dissociation of adsorbed NiCl₂ into adsorbed NiCl and Cl on Al/Ni-terminated NiAl(110) at a preadsorbed Ni coverage of 22.4 nm⁻², periodic surface cell of 0.94 square nanometres
functional: optB88-vdW//rev-vdW-DF2
remark: the same calculation in rev-vdW-DF2 missed its lab check on clean surfaces' barriers; the surface itself rearranges; the layer rearranges into a higher form than its reference, and a lower one may exist; an adsorbed state may be short-lived; the layer rearranges into a lower form than its reference; the saddle has no imaginary mode on a rigid slab; the program warned about an electronic state; the saddle is mainly another motion than the bond's breaking
reverse activation barrier from the separately adsorbed products: 0.63 eV

amorphous hydrogenated silicon carbide (a-SiC:H) containing 42 at.% hydrogen (Si₄₀C₄₄H₆₀ model), reaction Si-CH3 + CH3OH → Si-OCH3 + CH4 of one molecule with one Si-CH3 bond, at one 1.87 Å bond picked for a low transition state, with the attacked Si bonded to 1 H and 3 C, and the leaving C to 3 H and 1 Si at angles of 107°, 112° and 114° to the bond, at the transition state
functional: r2SCAN+rVV10
remark: the glass is a bond-switching model
imaginary frequency (rest of the glass fixed): 1032 cm^-1
interatomic distance from the attacked Si center to the leaving-group C: 2.22 Å
Si–O_mol distance at the attacked Si: 1.92 Å
separation of the migrating hydrogen from the molecule-derived oxygen: 1.16 Å
distance between the leaving C and the transferred H: 1.43 Å

cubic Ta in Im-3m, substitutional antimony
functional: PBEsol on r2SCAN geometries
remark: not checked against measurements
dissolution energy of Sb, referenced to bulk Sb: -0.21 eV

bare WC(0001), ending in W, ordered monolayer of the carboxylic acid C9H18O2 (R-COOH → RCOO* + ½ H2, R = octyl), 5.47 molecules per square nanometre, with 2 in the computational cell
functional: rev-vdW-DF2
remark: this kind of calculation missed its lab check
adlayer thickness from the outermost atom of the uncoated surface to that of the adsorbates, disregarding hydrogen: 11.6 Å

MoOCl₄(a) → MoOCl₃(a) + Cl(a) on the Mo(110) surface with a preadsorbed chlorine density of 8.0 atoms/nm², periodic surface cell of 1.12 square nanometres
functional: r2SCAN+rVV10//rev-vdW-DF2
remark: the same calculation in rev-vdW-DF2 missed its lab check on clean surfaces' barriers; the layer rearranges into a higher form than its reference, and a lower one may exist; only an estimate, as no saddle converged
reverse activation barrier from the separately adsorbed products: 0.59 eV

a-In–Ga–Zn–O with cation ratio In:Ga:Zn = 5:1:6, O atom (bonded to 2 In and 2 Zn at 1.92 to 2.16 Å), non-defective cell, melt-quench realization 7
functional: LAK on r2SCAN geometries
remark: such values missed their lab check; a learned potential made the glass
nuclear quadrupole coupling constant C_Q of ¹⁷O: 2.30 MHz

bixbyite In₂O₃, indium-site ruthenium, charge +1, spin 1, on the In site with 6 O at a mean 2.18 Å, about Ci symmetry, nucleus: In with 6 O at 2.12 to 2.29 Å, 3.34 Å from the atom with the most spin, mean of 2 alike
functional: DD-PBE0 on HSE06 geometries
remark: the isotropic part lacks core polarization
A_iso(¹¹⁵In): 72.7 MHz
axial hyperfine parameter b for indium-115 (with A∥ = a + 2b): 3.13 MHz

a-InGaZnO₄ (cooling rate 270 K/ps), O atom (neighbours Zn at 1.93 Å (which has 4 O), Zn at 1.94 Å (3 O), Zn at 1.98 Å (4 O), In at 2.34 Å (6 O)), non-defective cell, melt-quench realization 6, spectrum broadened by 1 eV, photon energies calibrated using the experimental ZnO peak
functional: r2SCAN with half a core hole
remark: not checked against measurements; a learned potential made the glass
O K-edge XANES peak height (absolute cross section, peak 1 of 5): 1.27 Mb
oxygen K-edge photoabsorption cross section at peak 2 of 5: 1.15 Mb
O K-edge XANES peak cross-section (peak 3 of 5): 0.57 Mb
O K-edge NEXAFS peak height (absolute cross section, 4th of 5 peaks): 0.59 Mb
O K-edge NEXAFS peak height (absolute cross section, 5th of 5 peaks): 0.56 Mb